Formula & Space group & Case & Functional & Remark & Result \\
\hline
Zn$_{3}$Hf$_{3}$N & Fd$\bar{3}$m & - & r²SCAN & - & net magnetization 0.00 μ_B/atom \\
ScTeS & Cmcm & temperature: 300, mass of: S, mass: 127.6 & Boltzmann equation in r2SCAN+rVV10, with S's mass set to 127.6 & without scattering by electrons; metallic, and in good metals electrons carry most of the heat; the lattice part leaves out scattering by electrons, so may be too high & r2SCAN Boltzmann-transport lattice thermal conductivity κ$_{lat}$ at 300 K, averaged over x, y and z, with the mass of one element artificially changed 6.38 W/mK; largest principal value of the r2SCAN BTE lattice thermal conductivity tensor at 300 K with the mass of one element artificially altered 8.80 W/mK; r2SCAN BTE phonon thermal conductivity κ$_{ph}$ in the direction of poorest heat conduction at 300 K, with one element assigned a different mass 2.35 W/mK; lattice thermal conductivity anisotropy κ$_{max}$/κ$_{min}$ at 300 K with one element's mass changed (BTE, r2SCAN) 3.75; direction-averaged κ$_{L}$ at 300 K without isotope scattering (r2SCAN phonon BTE, modified atomic mass for one element) 6.50 W/mK; κ$_{L}$ along a at 300 K (BTE, r2SCAN, one element's mass modified) 8.01 W/mK \\
MgHgO2 & R-3m & temperature: 300 & HSE06 & - & κ$_{L}$,c (300 K, BTE, HSE06) 25.85 W/mK \\
PbHf$_{2}$C & P6$_{3}$/mmc & - & r²SCAN & - & bulk modulus B$_{0}$ 134 GPa \\
ScPtIn & P-62m & - & r²SCAN & - & density 10.12 g/cm^3; formation energy ΔE$_{cp}$ relative to the most competing phases -31 meV atom⁻¹; cohesive energy 5.06 eV atom⁻¹; electronic density of states at the Fermi level N(E$_{F}$) 0.75 per eV per atom \\
Y3ScO6 & Ia-3 & temperature: 300 & HSE06 & - & lattice thermal conductivity along the most conductive direction at 300 K from the Boltzmann transport equation with HSE06 8.35 W/mK; isotropic average of κ$_{l}$ at 300 K in the absence of isotopic disorder (HSE06 Boltzmann transport calculation) 8.36 W/mK; four-phonon scattering rate normalized to the total rate for heat-carrying phonons at 300 K (BTE at the HSE06 level) 1.9 %; Λ at κ$_{cum}$/κ$_{L}$ = 0.5 (HSE06 phonon BTE, 300 K) 67.6 nm; BTE-calculated a-axis lattice thermal conductivity κ$_{L}$ at T = 300 K at the HSE06 level 8.35 W/mK; HSE06-BTE κ$_{l}$ ∥ b at 300 K 8.35 W/mK \\
Sc$_{7}$P$_{3}$ & P6$_{3}$mc & (30$\bar{3}$1)-oriented surface & r²SCAN & - & surface energy σ 1.38 J/m² \\
GeV$_{3}$O$_{9}$ & Cc & - & r2SCAN+U & - & frequency of the lowest-lying optical mode 59 cm⁻¹ \\